Simulation summary

When P_S (next to 3 Cd and 1 Hg) in Cd3Hg2Zn2S7 [#160] (with 14.3% phosphorus) is calculated with r2SCAN+rVV10 (remark: doubtful), the cell spin magnetic moment is 0.347 Bohr magnetons and the largest atomic spin magnetic moment is 0.193 Bohr magnetons. When As_S (site 3 of 3) in ZrSn2S3Se3 [#156] (1 in every 12 substituted) is calculated with LDA (remark: doubtful: it includes the strain energy of another functional's geometry), the substitution energy E_sub is 1.8 eV. We ran PBEsol on Ge substituting for Al (5-fold site) in Ca2MgZn4Al3 [C222] (1 in 9) and found that its electronic DOS in a window of about ±0.4 eV centered on the Fermi energy is 0.406 states/eV per atom. We ran HSE06 on Cd_Zn (site 2 of 2) in wurtzite-derived Zn3WN4 (1 in every 12 substituted) and found that its cell parameter a is 6.565 angstrom, its unit cell dimension b is 5.700 angstrom, its length of lattice vector c is 5.353 angstrom, its average distance from the dopant site to its 4 nearest neighbors is 2.210 angstrom and its change in average atomic volume is 1.843 %. We ran HSE03 on a two-dimensional (2D) nanosheet of InSe2 [#12] (3L) and found that its calculated bandgap is 0.9 eV. When Mo_Ni in nickel aluminate (NiAl2O4) [#227] (1 in every 4 substituted) is calculated with r2SCAN-L, the electronic DOS in a window of about ±0.4 eV centered on the Fermi energy is 0.407 states/eV per atom, the spin polarization near E_F is -52.57 %, the cell spin magnetic moment is 4.599 Bohr magnetons and the largest atomic spin magnetic moment is 1.390 Bohr magnetons. We ran r2SCAN+rVV10 on a (110)-oriented FeRh5Ga4 surface [#123] (8.4 Å slab) and found that its surface energy γ is 1.9 J m-2. We ran HSE06 on ordered CuGa0.5Al0.5S2 [#42] and found that its calculated bandgap is 2.2 eV. When S_O (site 2 of 2) in scandium aluminate perovskite [#62] (1 in every 24 substituted) is calculated with r2SCAN, the substitution energy E_sub is 5.8 eV. When a two-dimensional (2D) nanosheet of ordered GaSe0.25S0.75 [#12] (number of layers: 1) is calculated with rVV10, the conduction band minimum below the vacuum level is 4.3 eV. When a neutral Hf-on-Pt antisite (next to 12 Pt) in HfPt7 [C2/m] (32-atom cell, Pt-rich) is calculated with r2SCAN (remark: doubtful), the E_f is 1.0 eV. When F_S in AgHS [#12] (1 in every 16 substituted) is calculated with r2SCAN, the cell parameter a is 7.732 angstrom, the unit cell dimension b is 4.453 angstrom, the length of lattice vector c is 6.031 angstrom, the d_avg (doped site to nearest atom) is 0.937 angstrom and the change in average atomic volume is 1.446 %. When S substituting for P in Ca5SbP2 [Fmmm] (1 in 8) is calculated with r2SCAN, the cell parameter a is 11.20 angstrom, the unit cell dimension b is 11.21 angstrom, the length of lattice vector c is 13.73 angstrom, the average distance from the dopant site to its 8 nearest neighbors is 3.022 angstrom and the change in average atomic volume is -0.376 %. We ran BEEF-vdW on the (100) surface of Cu2Zn3 [Fdd2] (4.3 Å film) (remark: doubtful: it includes the strain energy of another functional's geometry) and found that its surface energy γ is 0.7 J m-2. We ran HSEsol on HfIrIn [P-62m] and found that its calculated bandgap is 0.0 eV. We ran r2SCAN on Ge_Ti[0] in HfTiGe [#129] (periodic cell with 24 atoms) and found that its average outward displacement of the defect's nearest neighbors is -0.013 angstrom and its maximum host-atom displacement Δr_max is 0.134 angstrom. We ran LDA on AgBS2 [R3c] (remark: doubtful: it includes the strain energy of another functional's geometry) and found that its E_f is -0.4 eV per atom. When the (0001) surface of Ni3Sn4 [R-3m] (8.7 Å film) is calculated with HSE06, the calculated bandgap is 0.0 eV. In the lab, bulk Ni3Sn4 (C2/m) shows a band gap of 0 eV (metallic, no gap). When Ga4Al2P3As3 [#115] is calculated with PBEsol, the calculated largest gap near E_F is 1.128 eV and the calculated gap between the highest occupied and lowest unoccupied levels is 1.128 eV. We ran WC on B_i[0] in TiAg2Cu3Al4 [#8] (periodic cell with 30 atoms) and found that its electronic DOS in a window of about ±0.4 eV centered on the Fermi energy is 0.465 states/eV per atom. We ran r2SCAN on Sn_Ga (site 1 of 3) in In3Ga3P5As [#6] (1 in every 6 substituted) and found that its cell parameter a is 7.098 angstrom, its unit cell dimension b is 4.078 angstrom, its length of lattice vector c is 9.960 angstrom, its average distance from the dopant site to its 4 nearest neighbors is 2.601 angstrom and its change in average atomic volume is 2.828 %. When V_Au[0] in Mg4AuCu [#97] (periodic cell with 48 atoms) is calculated with r2SCAN, the average outward displacement of the defect's nearest neighbors is -0.050 angstrom and the maximum host-atom displacement Δr_max is 0.089 angstrom. When the (11-20) surface of Ba2N [R-3m] (3.9 Å film) is calculated with r2SCAN (remark: doubtful: it includes the strain energy of another functional's geometry), the surface energy γ is 0.2 J m-2. We ran r2SCAN+rVV10 on V_In[0] in InNiSb [#216] (24-atom cell, chemical potentials of the pure elements) and found that its E_f is 0.7 eV.